the RPA on a second structure type (on r²SCAN's orbitals) predicts that half-Heusler ScPdSb has a RPA relative energy of the PbFCl-type structure of 123 meV atom⁻¹ and an unsigned energy difference vs. the PbFCl-type structure (RPA) of 123 meV atom⁻¹. the RPA on a second structure type (on r²SCAN's orbitals) gives NbRuSb half-Heusler a RPA relative energy of the PbFCl-type structure of 240 meV atom⁻¹ and an unsigned energy difference vs. the PbFCl-type structure (RPA) of 240 meV atom⁻¹. the RPA on a second structure type (on r²SCAN's orbitals) predicts that TiCoBi in F4̄3m has a RPA relative energy of the PbFCl-type structure of 228 meV atom⁻¹ and an unsigned energy difference vs. the PbFCl-type structure (RPA) of 228 meV atom⁻¹. the RPA on a second structure type (on r²SCAN's orbitals) predicts that half-Heusler YPdSb has a RPA relative energy of the PbFCl-type structure of 116 meV atom⁻¹ and an unsigned energy difference vs. the PbFCl-type structure (RPA) of 116 meV atom⁻¹.